Computed values

Crystal & System & Theory & Remark & Result \\
\hline
otherwise H-covered 4H-SiC(000$\bar{1}$) & reaction SiCl2(g) → SiCl2* (addition to dangling bonds; the Si atom bridges the two sites) at two neighbouring top atoms (bare C and bare C), A = 0.98 nm² per surface cell & ωB97M-V//r2SCAN+rVV10 & not checked against measurements & reaction energy with the separated reactants as the zero of energy, to the product -4.32 eV \\
Ruddlesden–Popper (RP) compound Sr$_{2}$ZrO$_{4}$ & (001) film biaxially strained by 0%, P42/ncm structure, indexed on the parent RP cell with a ≤ b, single domain, clamped at constant strain, 0 K & PBEsol & not checked against measurements & out-of-plane dielectric constant between fields of ±1 MV/cm 15.4; out-of-plane induced polarization at 1 MV/cm 1.27 μC cm⁻²; stored energy density at an out-of-plane field of 1 MV/cm 0.63 J/cm³ \\
In-Ga-Zn oxide (amorphous, 1:3:2 metal atomic ratio) & Zn atom (bonded to 4 O; 3.37 Å from the defect) at an O vacancy holding one H (charge +1; as H on metal; the missing O was bonded to 1 In and 2 Ga; nearest metals Ga at 1.8 Å, In at 2.1 Å, Ga at 2.8 Å, Ga at 3.2 Å and Ga at 3.2 Å) & HSE06 on r2SCAN geometries & such values missed their lab check; a learned potential made the glass & nuclear quadrupole coupling constant C_Q of ⁶⁷Zn 21.1 MHz \\
(In, Nb)-codoped t-HfO$_{2}$ (P42/nmc) with dopants on 12.5% and 12.5% of cation sites, respectively & cell and ions relaxed to zero stress, single Hf$_{24}$In$_{4}$Nb$_{4}$O$_{64}$ SQS cell & r2SCAN+rVV10 & not checked against measurements; the tetragonal cell is distorted, and is tetragonal only on average & mean electronic dielectric constant 4.86 \\